Calculated properties

Within rev-vdW-DF2//r²SCAN+rVV10, the reaction O-SiMe3* + H2O2 → O-SiMe2(OMe)* + H2O (oxidant's insertion; following O-H* + SiMe3(NMe2) → O-SiMe3* + HNMe2; the grafted Si is bonded to one O of the surface) on α-cristobalite SiO2(101) with 4.9 single silanols per nm² (1.63 nm² cell) (remark: not checked against measurements) is found to have a surface reaction barrier from the adsorbed reactant, E_act of 1.13 eV, an energy of the transition state above the separated reactants of 0.44 eV and a reverse barrier from the adsorbed products of 4.54 eV.